Computed values

| formula | case | method | remark | reaction energy to the separated products [eV] | ΔE_r to the adsorbed product state, prior to desorption [eV] | E_des (product) [eV] |
|---|---|---|---|---|---|---|
| otherwise H-covered 3C-SiC(001)-2×1 | reaction SiH2Cl* + H* → SiH2* + HCl(g) (elimination from an adsorbed fragment; the group's Cl leaves with the other site's H, and its Si atom bonds to that site) at the two atoms of one dimer (Si-SiH2Cl and Si-H), 1.52 nm² cell | r2SCAN+rVV10 | not checked against measurements; other bonds change too | 2.72 | 2.48 | 0.24 |